DFT-PBEsol gives Rh(111)-supported Bi6 cluster (lowest heaped or upright form) a shortest Bi-Bi internuclear distance in the cluster of 2.79 Å, a shortest bond length to surface Rh of 2.59 Å, a cluster charge by Bader (QTAIM) partitioning of 1.46 e, a Hirshfeld-partitioned net spin moment on the supported cluster of 0.0 μB and an E_adh (vs. isolated cluster at its as-adsorbed geometry, positive if bound) of 9.86 eV. r2SCAN+rVV10 predicts that Bi_4/InP(110) (clean surface) (lowest heaped or upright form) has a shortest Bi-Bi internuclear distance in the cluster of 3.01 Å, a shortest bond length to surface P of 2.59 Å, a cluster charge by Bader (QTAIM) partitioning of 0.32 e, a Hirshfeld-partitioned net spin moment on the supported cluster of 0.0 μB and an E_adh (vs. isolated cluster at its as-adsorbed geometry, positive if bound) of 4.38 eV. r2SCAN+rVV10 gives Bi_4 on single-layer MoSe2 (lowest heaped or upright form) a shortest Bi-Bi internuclear distance in the cluster of 2.98 Å, a shortest bond length to surface Se of 3.81 Å, a cluster charge by Bader (QTAIM) partitioning of 0.16 e, a Hirshfeld-partitioned net spin moment on the supported cluster of 0.0 μB and an E_adh (vs. isolated cluster at its as-adsorbed geometry, positive if bound) of 0.73 eV. DFT-PBEsol gives Bi_6/RuO2(110) (clean surface) (lowest flat-lying form) (remark: the slab's magnetism may be an artefact) a shortest Bi-Bi internuclear distance in the cluster of 3.03 Å, a shortest bond length to surface O of 2.15 Å, a cluster charge by Bader (QTAIM) partitioning of 3.23 e, a Hirshfeld-partitioned net spin moment on the supported cluster of 0.0 μB and an E_adh (vs. isolated cluster at its as-adsorbed geometry, positive if bound) of 9.15 eV. r2SCAN+rVV10 predicts that Al(111)-supported Bi4 cluster (lowest flat-lying form) has a shortest Bi-Bi internuclear distance in the cluster of 3.17 Å, a shortest bond length to surface Al of 2.77 Å, a Hirshfeld-partitioned net spin moment on the supported cluster of 0.0 μB and an E_adh (vs. isolated cluster at its as-adsorbed geometry, positive if bound) of 7.16 eV.